Simulation summary

[r2SCAN meta-GGA] zinc-blende boron nitride, migration of the Si interstitial, neutral charge state (remark: At the highest saddle the closed shell isn't the lowest electronic state): migration energy (Em) for three-dimensional transport = 5.80 eV
[r2SCAN meta-GGA] Nb2O2F3 (C2/c), (100) surface plane, terminated by a half layer of F over F and Nb: half the trace of the surface stress tensor (tensile positive) = 0.2 N/m
[r2SCAN with HSE06 band edges] YPS4 (I41/acd), Zr on Y's site, site 8a at 0 0.25 0.38: (+/0) CTL above the VBM = 2.26 eV, (+/0) CTL below the CBM = 0.95 eV, (0/-) CTL above the VBM = 2.55 eV, (0/-) CTL below the CBM = 0.65 eV, (-/3-) CTL above the VBM = 2.89 eV, (-/3-) CTL below the CBM = 0.32 eV
[r2SCAN meta-GGA] Zr4NiP (P4/mcc), (101) surface plane, terminated by 2 Zr over NiP: surface relaxation Δz of the outer Zr atoms (relative to the slab center, outward positive) = -0.15 Å
[r2SCAN meta-GGA] mercury(II) hydroxide fluoride (Hg(OH)F) (P212121), (100) surface plane, terminated by a half layer of Hg over H: surface relaxation Δz of the outer Hg atoms (relative to the slab center, outward positive) = -0.92 Å
[DD-RSH-CAM] Mg2Si2AsP3 (C2), As-site vacancy (V_{As}): (0/-) CTL above the VBM = 1.37 eV, (0/-) CTL below the CBM = 0.72 eV
[r2SCAN meta-GGA] Pb4ZrTi3O12 (I4mm), (100) surface, ending in half a plane of Pb4O4 over ZrTi3O8, from the bulk band edges: E_vac − E_CBM = 2.93 eV
[HSE06 hybrid DFT] cubic perovskite lanthanum chromite, (211) surface plane, terminated by a half layer of O over LaCrO, from the bulk band edges: E_vac − E_CBM = 2.54 eV
[r2SCAN+U] V6O11 (P-1): E_hull = 0.0 meV atom⁻¹, mass density = 4.65 g/cc
[HSE06 hybrid DFT] MgBeTe2 (I-42d), (101) surface plane, terminated by a half layer of Te over Be, from the bulk band edges: valence band maximum below the vacuum level = 6.60 eV
[r2SCAN with HSE06 band edges] tetragonal perovskite strontium stannate, Sr-site vacancy (V_{Sr}): (-/2-) CTL above the VBM = 1.28 eV, (-/2-) CTL below the CBM = 2.20 eV
[r2SCAN meta-GGA] Mn2TaAl (Fm-3m), (110) surface plane, terminated by Mn2TaAl over Mn2TaAl: surface relaxation Δz of the outer Mn atoms (relative to the slab center, outward positive) = 0.00 Å, surface relaxation Δz of the outer Ta atoms (relative to the slab center, outward positive) = -0.02 Å, surface relaxation Δz of the outer Al atoms (relative to the slab center, outward positive) = -0.06 Å
[r2SCAN meta-GGA] magnesium chromate (MgCrO4) (Cmcm): ΔEf = -2.28 eV/atom [measured: MgCrO4 (phase not stated): formation enthalpy -321.1 kcal/mol (298 K)]
[r2SCAN meta-GGA] IrAs0.75Sb2.25 (Im-3), random substitutional alloy: avg. NN spacing (Ir–As) = 2.52 Å, avg. NN spacing (Ir–Sb) = 2.62 Å, average first-neighbour As–As interatomic distance = 2.75 Å, avg. NN spacing (As–Sb) = 2.78 Å, average first-neighbour Sb–Sb interatomic distance = 2.88 Å
[r2SCAN with HSE06 band edges] CaZr2TeO8 (Cmmm), Li substituting for Ca (Li_{Ca}), in the growth that favours it most: E_form (EF at midgap) = 0.53 eV
[HSE06 hybrid DFT] pyrite-type GeN2 (Pa-3), (210) surface plane, terminated by a half layer of N over a half layer of Ge, a half layer of N and N, from the bulk band edges: E_vac − E_CBM = 2.44 eV